Simulation summary

PET-MAD-S 1.6 (machine-learned potential) predicts that InGe (space group P4/mmm) has an energy of mixing from In and Ge in the I4/mmm structure of 16.83 meV/atom.